{"compound": "Ga4Sn3Ge", "space_group": "I-42m", "method": "PET-OMAD-S (machine-learned potential)", "remark": "without LO-TO splitting", "top zone-centre optical mode [cm⁻¹]": 187}
{"compound": "Zn2ZrSiO6", "space_group": "R3", "method": "MACE-MPA-0 (machine-learned potential)", "remark": "without LO-TO splitting", "top zone-centre optical mode [cm⁻¹]": 740}
{"compound": "Si3Ge5", "space_group": "Pmm2", "system": "+1.5% equibiaxial strain in (100)", "method": "PET-OMat-S (machine-learned potential)", "remark": "without LO-TO splitting", "top zone-centre optical mode [cm⁻¹]": 429}
{"compound": "Na2MgSn", "space_group": "P63/mmc", "method": "WC", "remark": "without LO-TO splitting", "top zone-centre optical mode [cm⁻¹]": 257}
{"compound": "Hg2SeS", "space_group": "P-4m2", "method": "Stillinger-Weber (force field)", "remark": "without LO-TO splitting", "top zone-centre optical mode [cm⁻¹]": 338}
{"compound": "NiCu2Al", "space_group": "F-43m", "method": "PET-MAD-S 1.6 (machine-learned potential)", "remark": "without LO-TO splitting", "top zone-centre optical mode [cm⁻¹]": 317}
{"compound": "Al3Te4", "space_group": "Fd-3m", "method": "PET-MAD-S 1.6 (machine-learned potential)", "remark": "without LO-TO splitting", "top zone-centre optical mode [cm⁻¹]": 310}
{"compound": "rock-salt calcium monotelluride", "space_group": "Fm-3m", "method": "DFT-PBE", "remark": "without LO-TO splitting", "top zone-centre optical mode [cm⁻¹]": 150}